Simulation summary

compound	symmetry	system	functional	remark	ΔE_sub [eV]
NiAl5	I4/mcm, tetragonal	Si_Al (10-fold site), 1 in 40	optB86b-vdW	doubtful: it includes the strain energy of another functional's geometry	0.4